Computed values

r²SCAN+rVV10 predicts that a free-standing (001) film of 5 cation layers cut from α-PbO2-type (Pbcn) TiO2 (indexed on a 4.5 × 5.5 × 4.9 Å cell, bare) (remark: this method missed its lab check) has a relative change in interlayer spacing from the bulk value for cation layers 1 and 2 (layer 1 at the surface, mean of the two faces) of -2.8 % and a relative change in interlayer spacing from the bulk value for cation layers 2 and 3 (layer 1 at the surface, mean of the two faces) of 1.1 %.
r²SCAN+rVV10 gives perovskite-phase SrTiO3 with 2 erbium substituted for titanium and 1 oxygen vacancy for every 4 formula units (lowest arrangement found, stress-free, space group Pm, pseudocubic axes a ≤ b ≤ c) (remark: not checked against measurements; omits the quantum motion that keeps real SrTiO3 non-polar; includes local shifts around the defects) an average polar displacement of Ti along a of 0.025 Å, an average Ti polar off-centering along b of 0.052 Å, an average polar shift of Ti in the c direction of 0.000 Å and an ionic polarization calculated from formal charges of 2.6 μC/cm2.
LAK gives Ge2Ni2Y (I4/mmm) (remark: not checked against measurements) a G/A (ballistic) across (001) of 0.712 ×10¹⁵ S/m², a G/A (ballistic) across (100) of 0.623 ×10¹⁵ S/m², a G/A (ballistic) across (110) of 0.604 ×10¹⁵ S/m², a G/A (ballistic) across (101) of 0.666 ×10¹⁵ S/m², a G/A (ballistic) across (111) of 0.630 ×10¹⁵ S/m² and a direction-averaged specific Sharvin conductance of 0.671 ×10¹⁵ S/m².
HSE06 on r²SCAN geometries gives a Ga atom (bonded to 4 O at 1.83 to 1.86 Å) in amorphous InGaZnO4 (cooled at 270 K/ps) (defect-free, quenched sample 3) (remark: such values missed their lab check; a learned potential made the glass) a nuclear quadrupole coupling constant C_Q of ⁷¹Ga of 10.0 MHz.
rev-vdW-DF2//r²SCAN+rVV10 gives the etch step (*Ge)SiCl3 + HCl(g) → *GeH + SiCl4(g) (HCl breaking the last Si-Ge back bond; once the site has reacted with 2 Cl2; Ge in place of two of the site's Si neighbours) on Si(100)-(2×1):Cl with one Cl on each dimer atom (1.18 nm² cell) (remark: r2SCAN+rVV10 missed its lab check on barriers; a higher saddle may lie on the way; a lower path may exist; includes the strain of a crowded layer; other bonds change too) an activation barrier from an intermediate of 2.50 eV, a TS energy relative to separated reactants of 0.46 eV and a backward barrier from the adsorbed product state of 3.22 eV.
LDA on r²SCAN+rVV10 geometries predicts that a substrate-free ZrO2 film with a thickness of 6 cation layers, cut parallel to the (111) plane of the polar Pca21 crystal (polar axis c, bare) (remark: not checked against measurements) has an E_rel of the parent crystal (reference: bulk monoclinic P21/c) of 40.1 meV per cation and a vacuum-level shift on going from the negatively to the positively polarised face of -1.68 eV.
HSE06 predicts that a Si vacancy near the interface of SiO2 on the polar faces of 4H-SiC (model 4) (3.8 Å into the 4H-SiC from interface 2, the C face, (000-1), of 4H-SiC against SiO2, at a site bonded to 4 C) (remark: one site in one model; one charge is only metastable; this method missed its lab check) has a vertical transition level for charge -3 to -4 above the VBM of 4H-SiC of 3.72 eV, an energy gained by relaxing the defect in charge state -4 from the geometry of charge state -3 of 0.45 eV, a vertical transition level for charge -4 to -3 above the VBM of 4H-SiC of 2.89 eV, an energy gained by relaxing the defect in charge state -3 from the geometry of charge state -4 of 0.37 eV and an offset ΔQ of the potential energy minima in the configuration coordinate diagram, -3/-4 of 0.9 amu^½ Å.
HSE06 predicts that Fe on Ga's site in beta-Ga2O3 (C2/m) (on the Ga site with 6 O neighbours at a mean 2.00 Å, net spin 5 μB at charge 0 and 4 μB at charge -1) (remark: this level is far from its measurements; such energies were too low in their lab check) has an optical ionization energy (vertical) for electron detrapping from charge -1 of 1.42 eV.
PBE0-D3(BJ)//ωB97X-D3(BJ) gives the gas-phase reaction Si(CH3)2(N(CH3)2)2 + SiF(OSiH3)3 → SiF(CH3)2(N(CH3)2) + Si(OSiH3)3(N(CH3)2) (second reactant: a molecular model of a fluoride; surface modeled: silica) (remark: not checked against measurements) a Δ_rH(298 K) of -16.0 kJ/mol.
detailed balance with unit sticking on r²SCAN+rVV10//rev-vdW-DF2 predicts that CH3CH2CH3 on the Si-terminated (111) surface of C54-phase TiSi2 (remark: the same calculation in rev-vdW-DF2 missed its lab check on binding energies) has a base-10 logarithm of the desorption rate constant in s⁻¹ at 200 °C of 12.3, a base-10 logarithm of the desorption rate constant in s⁻¹ at 300 °C of 12.6 and a base-10 logarithm of the desorption rate constant in s⁻¹ at 400 °C of 12.9.
r2SCAN predicts that an O atom (bonded to 2 In and 1 Ga; 3.14 Å from the defect) at interstitial H (charge -1; as H on metal; nearest metals In at 1.8 Å, Zn at 1.9 Å, In at 2.3 Å, Ga at 2.5 Å and Zn at 3.4 Å) in amorphous indium gallium zinc oxide with an atomic ratio of In:Ga:Zn = 5:1:3 (remark: not checked against measurements; a learned potential made the glass; usually not the lowest form at this charge; without the cell's charged background, about 0.2 eV higher per unit of positive charge; with the core hole its sign may differ) has an initial-state contribution to the O 1s binding energy shift from the average over O atoms in the defect-free film of 0.14 eV and a ΔE_B(O 1s, initial state) with respect to the same site in the defect-free cell of -0.07 eV.
rev-vdW-DF2 predicts that the ligand detachment step from RuO(chd)* to chd* + RuO* at the Ru(0001) surface (chd: 1,3-cyclohexadiene) (remark: this method puts whole depositions too far uphill) has a Δ_rE for separately adsorbed species of 0.16 eV.